DFT results

AM05 run on L12 MnPt3 (space group Pm-3m), parallel (FM) spin order finished: largest atomic spin magnetic moment = 3.649 μB; vs experiment: MnPt3 (Cu3Au type, Pm-3m): ordered moment 3.6 μB (for Mn, 77 K, neutron diffraction and magnetization)
M08-SO run on Cl6 Hg1 Mn1 Na2 (space group R3), ferromagnetically ordered finished: largest atomic spin magnetic moment = 4.593 μB
rev-vdW-DF2 run on barium vanadium sulfide (BaVS3) (space group Pm-3m), pressure: 6 GPa (remark: doubtful) finished: largest atomic spin magnetic moment = 0.222 μB
DFT-r2SCAN run on Cl2 Fe1 H4 O2 (space group C2/m), +3% [001] uniaxial strain, lateral dimensions fixed finished: largest atomic spin magnetic moment = 3.647 μB
optPBE-vdW run on molybdenum tetrabromide (MoBr4) (space group C2/m) finished: largest atomic spin magnetic moment = 0.754 μB
HSEsol run on 1T-VTe2 (space group P-3m1) finished: largest atomic spin magnetic moment = 1.792 μB
SOGGA run on oxygen (O) (space group P42/mnm), pressure: 2 GPa finished: largest atomic spin magnetic moment = 0.805 μB, median photon energy hν for optical transitions = 14.11 eV
DFT-PBEsol run on BaCr2O4 (space group I41/amd), on the lattice of BaMo2O4 finished: largest atomic spin magnetic moment = 2.369 μB
AM05 run on Co1 Mn1 S4 V1 (space group Cm), parallel (FM) spin order finished: largest atomic spin magnetic moment = 1.242 μB
PBEsol+SOC run on H6 K1 Mn1 Na1 (space group F-43m) finished: largest atomic spin magnetic moment = 3.038 μB, maximum on-site orbital magnetic moment (absolute value) = 0.002 μB
DFT-HSE06 run on HfZrVSe6 (space group P3m1) finished: largest atomic spin magnetic moment = 2.029 μB
HSE06+D3(BJ) run on S8 Sn1 Ta1 Ti1 V1 (space group P2/m) finished: largest atomic spin magnetic moment = 1.825 μB
DFT (LDA) run on MnS6F2 (space group C2/m) finished: largest atomic spin magnetic moment = 4.359 μB
PBEsol+U run on Br2 Cl4 Cs1 Mn1 Na1 (space group I-4m2) finished: largest atomic spin magnetic moment = 3.571 μB
HISS run on Ag2 Ni1 O4 Pb1 (space group P2/m) (remark: not the ground state) finished: largest atomic spin magnetic moment = 1.770 μB
r2SCAN+rVV10 run on Br1 La1 Ni1 O6 (space group P312), using the LaNiO6I cell parameters finished: largest atomic spin magnetic moment = 1.669 μB